{"formula": "rubidium calcium magnesium antimonide (Rb2CaMgSb2)", "sg": "P-4m2", "case": "ε_[001] = -1%, uniaxial", "xc": "DFT (r2SCAN)", "remark": "doubtful", "mh* (harmonic average over directions) [m_e]": 0.896}
{"formula": "C5FeO5", "sg": "C2/c", "case": "at 1 GPa", "xc": "r2SCAN+rVV10", "remark": "doubtful", "mh* (harmonic average over directions) [m_e]": 5.490}
{"formula": "GaInB2As4", "sg": "Cm", "xc": "DFT (LDA)", "remark": "doubtful: the gap is so narrow that the bands may be inverted", "mh* (harmonic average over directions) [m_e]": 0.136}
{"formula": "ordered Ga0.5Al0.5N", "sg": "Cm", "xc": "AM05", "mh* (harmonic average over directions) [m_e]": 0.594}
{"formula": "potassium ytterbium bromide (KYbBr3)", "sg": "Pm-3m", "xc": "DFT (PBEsol)", "remark": "doubtful", "mh* (harmonic average over directions) [m_e]": 1.281}
{"formula": "C2N2Te", "sg": "Cmce", "case": "at 1.5 GPa", "xc": "rVV10", "mh* (harmonic average over directions) [m_e]": 0.877}
{"formula": "germanium disulfide", "sg": "P21/c", "xc": "DFT (LDA)", "mh* (harmonic average over directions) [m_e]": 1.602}
{"formula": "potassium thallium oxide (KTlO)", "sg": "C2/m", "case": "ε_[010] = -3.6%, uniaxial", "xc": "WC", "mh* (harmonic average over directions) [m_e]": 1.457, "ΔE vs. the undeformed cell [meV per atom]": 5.082, "uniaxial stress (+ tensile, − compressive) [GPa]": -2.003}
{"formula": "InGeP", "sg": "P3m1", "case": "same cell size and shape as AlGeP", "xc": "DFT (PBEsol)", "mh* (harmonic average over directions) [m_e]": 0.126, "median energy of optical transitions [eV]": 3.990}
{"formula": "Ga3Ca3Si2SbO14", "sg": "P321", "case": "+1.5% biaxial strain parallel to (0001)", "xc": "DFT (r2SCAN)", "remark": "doubtful", "mh* (harmonic average over directions) [m_e]": 4.034}
{"formula": "magnesium titanium nitride (MgTiN2)", "sg": "I-42d", "xc": "MS1", "remark": "doubtful", "mh* (harmonic average over directions) [m_e]": 2.200}
{"formula": "BaSr2BN3", "sg": "P4/mmm", "xc": "DFT (r2SCAN)", "remark": "doubtful", "mh* (harmonic average over directions) [m_e]": 0.767}
{"formula": "hafnium zirconium tin oxide (HfZr3SnO10)", "sg": "R3m", "xc": "DFT (LDA)", "mh* (harmonic average over directions) [m_e]": 0.868}
{"formula": "GaB4As3PSb", "sg": "P1", "case": "+2% biaxial (100) strain at constant perpendicular cell length", "xc": "DFT (PBEsol)", "mh* (harmonic average over directions) [m_e]": 0.226, "ΔE vs. the undeformed cell [meV per atom]": 11.14, "mean in-plane stress σ∥ (positive = tensile) [GPa]": 5.567}
{"formula": "As4Se2S3", "sg": "C2/c", "xc": "r2SCAN+D3(BJ)", "remark": "doubtful", "mh* (harmonic average over directions) [m_e]": 0.656}
{"formula": "gold(III) chloride", "sg": "P21/c", "case": "at a pressure of 4 GPa", "xc": "DFT (LDA)", "remark": "doubtful", "mh* (harmonic average over directions) [m_e]": 2.052}
{"formula": "Pb2Sn6Se7S", "sg": "Cm", "case": "+2% biaxial strain in the (010) plane, other dimensions held", "xc": "rev-vdW-DF2", "mh* (harmonic average over directions) [m_e]": 0.225, "ΔE vs. the undeformed cell [meV per atom]": 4.053, "mean in-plane stress σ∥ (positive = tensile) [GPa]": 1.139}
{"formula": "Zn3STe2", "sg": "P1", "xc": "DFT (PBEsol)", "remark": "doubtful", "mh* (harmonic average over directions) [m_e]": 0.427}
{"formula": "indium gallium aluminum phosphide (InGaAl2P4)", "sg": "R3m", "xc": "rSCAN", "mh* (harmonic average over directions) [m_e]": 0.323}
{"formula": "zinc blende beryllium sulfide", "sg": "F-43m", "xc": "DFT (r2SCAN)", "mh* (harmonic average over directions) [m_e]": 0.468}
{"formula": "Sr2TaNbN2O4", "sg": "P4cc", "xc": "DFT (PBEsol)", "mh* (harmonic average over directions) [m_e]": 0.507}
{"formula": "epsilon-molybdenum(VI) oxide", "case": "sheared by +3% between the [100] and [010] axes", "xc": "DFT (r2SCAN)", "mh* (harmonic average over directions) [m_e]": 1.706, "median energy of optical transitions [eV]": 5.871}
{"formula": "scandium gallium aluminum nitride (Sc3GaAl4N8)", "sg": "Cm", "case": "-1% biaxial strain parallel to (010)", "xc": "DFT (PBEsol)", "remark": "doubtful", "mh* (harmonic average over directions) [m_e]": 4.034}
{"formula": "Na2FeC5N6H4O3", "sg": "Pnnm", "case": "-1% biaxial strain parallel to (001)", "xc": "MS1", "remark": "doubtful", "mh* (harmonic average over directions) [m_e]": 5.589}